Computed values

According to hybrid DFT (HSE06), Ge on Al's site next to Zn on Al's site in alpha-Al2O3 [R-3c] (charge -1, spin 1/2, about C3 symmetry, nucleus: Al with 6 O at 1.85 to 2.00 Å, 3.56 Å from the atom with the most spin, mean of 3 alike) (remark: this charge is never the stable one; the isotropic part lacks core polarization) has a smallest-magnitude principal component of A(²⁷Al) of 2.69 MHz, an aluminum-27 A-tensor principal value ranked second by magnitude of 3.13 MHz and a principal ²⁷Al hyperfine coupling of largest magnitude of 5.05 MHz.

According to hybrid DFT (HSE06), Be at the Al position next to Ge at the Al position (Be_{Al}–Ge_{Al}) in 2H-aluminum nitride (charge +1, spin 1/2, about C1 symmetry, nucleus: Al with 4 N at 1.87 to 1.90 Å, 1.89 Å from the atom with the most spin) (remark: the isotropic part lacks core polarization) has a smallest-magnitude principal component of A(²⁷Al) of -24.9 MHz, an aluminum-27 A-tensor principal value ranked second by magnitude of -27.6 MHz and a principal ²⁷Al hyperfine coupling of largest magnitude of -28.4 MHz.